Simulation summary

Calculations on Bi2(SeO4)(TeO3)2 (C2/c, #15) with r2SCAN shifted to the HSE06 gap + spin-orbit coupling yield an onset of direct absorption at 1 per μm of 4.68 eV, a calculated onset above band gap of 0.15 eV, an onset of direct absorption at 10 per μm of 4.76 eV, a direct absorption at 589 nm of 0.00 per μm and an efficiency of an ideal solar cell 0.5 μm thick by direct absorption of 0.0 %. With r2SCAN+rVV10 shifted to the HSE06 gap, we obtain for KAgS (Pnma, #62) an onset of direct absorption at 1 per μm of 3.41 eV, a calculated onset above band gap of 0.17 eV, an onset of direct absorption at 10 per μm of 3.63 eV, a direct absorption at 589 nm of 0.00 per μm and an efficiency of an ideal solar cell 0.5 μm thick by direct absorption of 1.6 %. Calculations on AlSbO4 (Cmmm) with r2SCAN shifted to the HSE06 gap yield an onset of direct absorption at 1 per μm of 4.55 eV, a calculated onset above band gap of 0.73 eV, an onset of direct absorption at 10 per μm of 5.68 eV, a direct absorption at 589 nm of 0.00 per μm and an efficiency of an ideal solar cell 0.5 μm thick by direct absorption of 0.0 %. With r2SCAN+U shifted to the HSE06 gap, we obtain for ZnNiCoF6 (P-31c, #163) an onset of direct absorption at 1 per μm of 5.97 eV, a calculated onset above band gap of 1.05 eV, an onset of direct absorption at 10 per μm of 6.17 eV, a direct absorption at 589 nm of 0.00 per μm and an efficiency of an ideal solar cell 0.5 μm thick by direct absorption of 0.0 %. Calculations on RbBi2(SeO3)F5 (P21/c, #14) with r2SCAN shifted to the HSE06 gap + spin-orbit coupling yield an onset of direct absorption at 1 per μm of 3.99 eV, a calculated onset above band gap of 0.01 eV, an onset of direct absorption at 10 per μm of 4.47 eV, a direct absorption at 589 nm of 0.00 per μm and an efficiency of an ideal solar cell 0.5 μm thick by direct absorption of 0.0 %. Calculations on Na3Li2NpO6 (C2/m) with r2SCAN shifted to the HSE06 gap yield an onset of direct absorption at 1 per μm of 3.22 eV, a calculated onset above band gap of 0.07 eV, an onset of direct absorption at 10 per μm of 4.28 eV, a direct absorption at 589 nm of 0.00 per μm and an efficiency of an ideal solar cell 0.5 μm thick by direct absorption of 2.3 %. With r2SCAN+rVV10 shifted to the HSE06 gap, we obtain for InSbF4 (P21/c) an onset of direct absorption at 1 per μm of 3.93 eV, a calculated onset above band gap of 0.10 eV, an onset of direct absorption at 10 per μm of 4.02 eV, a direct absorption at 589 nm of 0.00 per μm and an efficiency of an ideal solar cell 0.5 μm thick by direct absorption of 0.1 %. With r2SCAN shifted to the HSE06 gap, we obtain for HgSiF6 (R-3) an onset of direct absorption at 1 per μm of 6.00 eV, a calculated onset above band gap of 0.74 eV, an onset of direct absorption at 10 per μm of 6.52 eV, a direct absorption at 589 nm of 0.00 per μm and an efficiency of an ideal solar cell 0.5 μm thick by direct absorption of 0.0 %. Calculations on Sr3PuO6 (R-3) with r2SCAN shifted to the HSE06 gap yield an onset of direct absorption at 1 per μm of 2.91 eV, a calculated onset above band gap of 0.11 eV, an onset of direct absorption at 10 per μm of 4.28 eV, a direct absorption at 589 nm of 0.00 per μm and an efficiency of an ideal solar cell 0.5 μm thick by direct absorption of 2.9 %. Calculations on Li3CmI6 (C2, #5) with r2SCAN+rVV10 shifted to the HSE06 gap yield an onset of direct absorption at 1 per μm of 4.18 eV, a calculated onset above band gap of 0.30 eV, an onset of direct absorption at 10 per μm of 4.94 eV, a direct absorption at 589 nm of 0.00 per μm and an efficiency of an ideal solar cell 0.5 μm thick by direct absorption of 0.0 %. Calculations on Li8USe6 (R-3, #148) with r2SCAN shifted to the HSE06 gap yield an onset of direct absorption at 1 per μm of 2.88 eV, a calculated onset above band gap of 0.16 eV, an onset of direct absorption at 10 per μm of 3.99 eV, a direct absorption at 589 nm of 0.00 per μm and an efficiency of an ideal solar cell 0.5 μm thick by direct absorption of 2.4 %. Calculations on FrLuF4 (C2/c, #15) with r2SCAN shifted to the HSE06 gap yield an onset of direct absorption at 1 per μm of 7.83 eV, a calculated onset above band gap of 0.22 eV, an onset of direct absorption at 10 per μm of 9.60 eV, a direct absorption at 589 nm of 0.00 per μm and an efficiency of an ideal solar cell 0.5 μm thick by direct absorption of 0.0 %. Calculations on PbInCl3 (R-3, #148) with r2SCAN+rVV10 shifted to the HSE06 gap yield an onset of direct absorption at 1 per μm of 3.26 eV, a calculated onset above band gap of 0.25 eV, an onset of direct absorption at 10 per μm of 3.41 eV, a direct absorption at 589 nm of 0.00 per μm and an efficiency of an ideal solar cell 0.5 μm thick by direct absorption of 2.3 %. With r2SCAN shifted to the HSE06 gap, we obtain for NaErO2 (C2/c) (remark: 4f levels left out) an onset of direct absorption at 1 per μm of 5.89 eV, a calculated onset above band gap of 0.02 eV, an onset of direct absorption at 10 per μm of 6.47 eV, a direct absorption at 589 nm of 0.00 per μm and an efficiency of an ideal solar cell 0.5 μm thick by direct absorption of 0.0 %. Calculations on CuAl(SO4)2Cl·14H2O (P-1) with r2SCAN+rVV10 shifted to the HSE06 gap yield an onset of direct absorption at 1 per μm of 6.27 eV, a calculated onset above band gap of 1.37 eV, an onset of direct absorption at 10 per μm of 10.26 eV, a direct absorption at 589 nm of 0.00 per μm and an efficiency of an ideal solar cell 0.5 μm thick by direct absorption of 0.0 %. Calculations on RaSiH6 (R-3m, #166) with r2SCAN shifted to the HSE06 gap yield an onset of direct absorption at 1 per μm of 3.95 eV, a calculated onset above band gap of 1.19 eV, an onset of direct absorption at 10 per μm of 4.77 eV, a direct absorption at 589 nm of 0.00 per μm and an efficiency of an ideal solar cell 0.5 μm thick by direct absorption of 0.1 %.